| Compound | Symmetry | Case | Functional | Remark | Result |
|---|---|---|---|---|---|
| LaFI$_2$ | - | Y dopant on a La site in a sheet, 1/9 substitution | HSEsol | - | electron affinity 3.4 eV |
| hexagonal LaHfGe$_3$ | P6$_3$/mmc, No. 194 | - | PET-MAD-S 1.6 (machine-learned potential) | - | lowest Γ-point phonon frequency excluding acoustic modes (imaginary reported as negative) 67.05 1/cm |
| chalcopyrite MgSiAs$_2$ | - | Se dopant on a Si site, 1/8 substitution | HISS | - | calculated electronic gap between occupied and empty levels 0.642 eV |
| D022 VAl$_3$ | - | As dopant on a vanadium site, 1/9 substitution | vdW-DF-cx | doubtful: it includes the strain energy of another functional's geometry | energy of substitution 2.8 eV |